We ran HSE06 on monoclinic ZrTiSn₂Te₈ in Cm (remark: doubtful: it includes the strain energy of another functional's geometry) and found that its energy of mixing ΔE_mix (reference states: TiSnTe₄ and ZrSnTe₄, both in space group Cmc21) is 1.607 meV/atom.